Calculated properties

formula; space group; method; remark; highest-frequency Γ mode without LO–TO splitting [cm⁻¹]
Sc4S; R-3m; DFT (PBEsol); without LO-TO splitting; 361